Crystal  Space group  Method  Remark  Result  lab value
tetragonal MgPt₅Ag₂  I4/mmm, No. 139  EAM (force field)  -  c44 68.26 GPa; ν_VRH 0.383; speed of sound (longitudinal, polycrystalline) 4.111 km/s; aggregate shear-wave velocity V_S 1.793 km/s; Debye temperature (elastic) 241.9 K  -
Mn4ZnN3  P63/mmc  MACE-MPA-0 (machine-learned potential)  -  c44 101.4 GPa; ν_VRH 0.190  -
rhombohedral CaLa₂P  R3̄m, No. 166  PET-OMat-S (machine-learned potential)  -  c44 8.24 GPa; ν_VRH 0.277; speed of sound (longitudinal, polycrystalline) 3.151 km/s; aggregate shear-wave velocity V_S 1.750 km/s; Debye temperature (elastic) 174.4 K  -
tetragonal Ti₂Mo₂Rh  I4/mmm, No. 139  PET-OMat-S (machine-learned potential)  -  c44 78.59 GPa; ν_VRH 0.309; speed of sound (longitudinal, polycrystalline) 6.033 km/s; aggregate shear-wave velocity V_S 3.174 km/s; Debye temperature (elastic) 424.1 K  -
Sc4IrCoNi2  R-3m  MACE-MPA-0 (machine-learned potential)  -  c44 53.90 GPa; ν_VRH 0.322; speed of sound (longitudinal, polycrystalline) 5.242 km/s; aggregate shear-wave velocity V_S 2.684 km/s; Debye temperature (elastic) 355.0 K  -
Nb2Mo  I4/mmm  MACE-MPA-0 (machine-learned potential)  -  c44 17.47 GPa; ν_VRH 0.412; speed of sound (longitudinal, polycrystalline) 5.367 km/s; aggregate shear-wave velocity V_S 2.078 km/s; Debye temperature (elastic) 271.6 K  -
YCu2As2  P-3m1  PET-OMat-S (machine-learned potential)  -  c44 23.46 GPa; ν_VRH 0.341; speed of sound (longitudinal, polycrystalline) 4.503 km/s; aggregate shear-wave velocity V_S 2.213 km/s; Debye temperature (elastic) 278.2 K  -
rhombohedral GeCr₂VSe₆  R3, No. 146  MACE-MPA-0 (machine-learned potential)  -  c44 31.10 GPa; ν_VRH 0.295; speed of sound (longitudinal, polycrystalline) 4.089 km/s; aggregate shear-wave velocity V_S 2.205 km/s; Debye temperature (elastic) 265.3 K  -
rhombohedral K₂NaYCl₆  R3̄, No. 148  GGA-PBEsol  -  c44 4.07 GPa; highest Gamma-point phonon wavenumber of the calculated cell 273.8 1/cm  -
tetragonal WCu₄Al₃  P4/mmm, No. 123  PET-OMat-S (machine-learned potential)  doubtful: it relaxed to a cell whose proportions differ from the given one's by over 8%  c44 77.42 GPa; ν_VRH 0.348; speed of sound (longitudinal, polycrystalline) 4.978 km/s; aggregate shear-wave velocity V_S 2.401 km/s; Debye temperature (elastic) 338.9 K  -
tetragonal Cd₄ZnS₅  I4̄, No. 82  Stillinger-Weber (force field)  -  c44 41.94 GPa; ν_VRH 0.249; speed of sound (longitudinal, polycrystalline) 4.908 km/s; aggregate shear-wave velocity V_S 2.836 km/s; Debye temperature (elastic) 325.9 K  -
tetragonal Y₅RuAg₄  P4/mmm, No. 123  MACE-MPA-0 (machine-learned potential)  -  c44 36.25 GPa; ν_VRH 0.300; speed of sound (longitudinal, polycrystalline) 4.021 km/s; aggregate shear-wave velocity V_S 2.150 km/s; Debye temperature (elastic) 249.9 K  -
hexagonal Hf₃RhPd₂Al₃  P6̄2m, No. 189  PET-OMAD-S (machine-learned potential)  -  c44 82.03 GPa; ν_VRH 0.345; speed of sound (longitudinal, polycrystalline) 4.537 km/s; aggregate shear-wave velocity V_S 2.209 km/s; Debye temperature (elastic) 287.9 K  -
stishovite (SiO2)  P42/mnm  rigid-ion Morse (force field)  -  c44 129.3 GPa; ν_VRH 0.291; speed of sound (longitudinal, polycrystalline) 11.09 km/s; aggregate shear-wave velocity V_S 6.024 km/s; Debye temperature (elastic) 986.2 K  C44 = 252 GPa (stishovite (rutile structure), 298 K), Poisson's ratio = 0.217 (stishovite, 298 K, isotropic aggregate average from single-crystal elastic constants), longitudinal speed of sound = 11.771 km/s (stishovite, single crystal, 298 K, Hill average from single-crystal constants, Brillouin scattering), transverse speed of sound = 6.898 km/s (stishovite, 298 K, ultrasonic pulse), Debye temperature = 1217 K (stishovite, 298 K, from elastic constants, from room-temperature elastic moduli)
rhombohedral Co₂Pt₃Cu₃  R3m, No. 160  MACE-MPA-0 (machine-learned potential)  -  c44 44.53 GPa; ν_VRH 0.343  -
ilmenite-type LiNbO₃  -  optB88-vdW  -  c44 23.29 GPa; ν_VRH 0.290; speed of sound (longitudinal, polycrystalline) 5.638 km/s; aggregate shear-wave velocity V_S 3.066 km/s; Debye temperature (elastic) 453.6 K  LiNbO3 (R3c): Poisson's ratio = 0.25, longitudinal speed of sound = 6.57 km/s (acoustic velocity for backward Brillouin scattering), Debye temperature = 560 K (calorimetric, approximate; same value from elastic constants); LiNbO3 (trigonal, R3c): transverse speed of sound = 3.777 km/s (single crystal, 293 K, Hill average of single-crystal constants, adiabatic, resonance)